First-principles data

Within r²SCAN+rVV10, a gain peak (mostly the O-H stretch of weakly hydrogen-bonded OH bonded to Si and Sn) in the infrared difference spectrum (after less before, reacting groups only, field normal to the surface, 20 cm-1 line width) of the step Sn-O-H* + HfCl4 → Sn-O-HfCl3* + HCl (earlier: SnCl4 binds at O-H and loses Cl as HCl, then H2O replaces the grafted group's Cl with OH, releasing HCl (three times)) on α-cristobalite SiO2(101) with 4.9 single silanols per nm² (1.6 nm² cell) (remark: such values missed their lab check in r2SCAN+rVV10; the product may have lower forms) is found to have a harmonic normal-mode frequency of 3501 cm^-1.